{"formula": "Ti₃V₂N₄", "sg": "C2/m", "case": "at 4 GPa", "xc": "DFT-r2SCAN", "density of states within about 0.2 eV of the Fermi level [states/eV per atom]": 0.267}
{"formula": "SnSHCl", "sg": "R3m", "xc": "rev-vdW-DF2", "remark": "doubtful: it relaxed to a cell whose proportions differ from the given one's by over 8%", "density of states within about 0.2 eV of the Fermi level [states/eV per atom]": 0.451, "mean Fermi velocity [10⁵ m/s]": 2.844}
{"formula": "Pt2Co3Si4", "sg": "P3m1", "xc": "r2SCAN+rVV10", "density of states within about 0.2 eV of the Fermi level [states/eV per atom]": 0.545}
{"formula": "Sc₄RhCo₂Cd", "sg": "R3̄m", "xc": "DFT-PBEsol", "density of states within about 0.2 eV of the Fermi level [states/eV per atom]": 0.573, "spin polarisation near the Fermi level [%]": 3.49, "largest spin moment on one atom [μB]": 0.276}
{"formula": "LaZnSn₂", "sg": "P2₁/m", "xc": "SOGGA", "density of states within about 0.2 eV of the Fermi level [states/eV per atom]": 0.437}
{"formula": "ZrGe", "sg": "Pnma", "case": "at 8 GPa", "xc": "SCAN", "density of states within about 0.2 eV of the Fermi level [states/eV per atom]": 0.205}
{"formula": "Ta₄Pt₅Pd", "sg": "P4/mmm", "xc": "DFT-PBEsol", "density of states within about 0.2 eV of the Fermi level [states/eV per atom]": 0.670, "shear modulus (Hill average) [GPa]": 115.0, "Young's modulus (Hill average) [GPa]": 300.7, "elastic constant C11 [GPa]": 458.0, "elastic constant C12 [GPa]": 127.3, "elastic constant C13 [GPa]": 186.6}
{"formula": "Nd2Co2Al", "sg": "Immm", "case": "at 20 GPa", "xc": "SOGGA", "remark": "doubtful: the average over energy may be far from the value at the Fermi level itself, and can even change the other way", "density of states within about 0.2 eV of the Fermi level [states/eV per atom]": 2.952}
{"formula": "LaCoGe", "sg": "P4/nmm", "case": "-2.25% biaxial strain in the (001) plane, other dimensions held", "xc": "mBEEF", "density of states within about 0.2 eV of the Fermi level [states/eV per atom]": 0.472, "spin polarisation near the Fermi level [%]": 29.11, "largest spin moment on one atom [μB]": 0.551}
{"formula": "Ta2MoSi2", "sg": "P4/mbm", "xc": "DFT-r2SCAN", "density of states within about 0.2 eV of the Fermi level [states/eV per atom]": 0.524, "shear modulus (Hill average) [GPa]": 133.3, "Young's modulus (Hill average) [GPa]": 335.6, "elastic constant C11 [GPa]": 413.9, "elastic constant C12 [GPa]": 147.3, "elastic constant C13 [GPa]": 163.7}
{"formula": "ZrNi2Sb2", "sg": "I4/mmm", "xc": "DFT-r2SCAN", "density of states within about 0.2 eV of the Fermi level [states/eV per atom]": 0.506}
{"formula": "RuOCl₂", "sg": "Immm", "case": "at 4 GPa", "xc": "r2SCAN+D3(BJ)", "density of states within about 0.2 eV of the Fermi level [states/eV per atom]": 0.239, "mean Fermi velocity [10⁵ m/s]": 7.340}